Q: What does r2SCAN+rVV10 give for C₃₀H₂₄CuN₆O₁₀S₂ in P1̄, triclinic?
A: The distance between the nearest carbon and sulfur atoms is 1.75 Å and the distance between the nearest copper and oxygen atoms is 1.96 Å.

Task: estimate the DFT-r2SCAN result for CuTa₄Ge in I422, tetragonal.
Answer: distance between the nearest copper and germanium atoms 2.51 Å and distance between the nearest tantalum and germanium atoms 2.67 Å

Q: What does DFT-r2SCAN give for Ac3InO6 in Cmc21?
A: The distance between the nearest indium and oxygen atoms is 2.04 Å and the distance between the nearest actinium and oxygen atoms is 2.45 Å.

Task: estimate the DFT-r2SCAN result for WNi12Al3 in P4/mmm.
Answer: distance between the nearest nickel and aluminum atoms 2.46 Å, first-neighbor distance r(Ni–Ni) 2.48 Å and distance between the nearest tungsten and nickel atoms 2.51 Å

Q: What does DFT-r2SCAN give for CuTbSrSe₃ in Cmcm, orthorhombic?
A: The distance between the nearest copper and selenium atoms is 2.44 Å, the distance between the nearest terbium and selenium atoms is 2.86 Å and the distance between the nearest strontium and selenium atoms is 3.11 Å.

Q: What does r2SCAN+rVV10 give for SnAs₂Te₄ in R3̄m, rhombohedral?
A: The distance between the nearest arsenic and tellurium atoms is 2.84 Å and the distance between the nearest tin and tellurium atoms is 3.10 Å.

Q: What does r2SCAN+rVV10 give for K2InAsCl6 in R3?
A: The distance between the nearest arsenic and chlorine atoms is 2.46 Å, the distance between the nearest indium and chlorine atoms is 2.88 Å and the distance between the nearest potassium and chlorine atoms is 3.12 Å.

Task: estimate the DFT-r2SCAN result for CsOsP₂O₈ in P3̄, trigonal.
Answer: distance between the nearest phosphorus and oxygen atoms 1.48 Å, distance between the nearest osmium and oxygen atoms 1.94 Å and distance between the nearest cesium and oxygen atoms 3.14 Å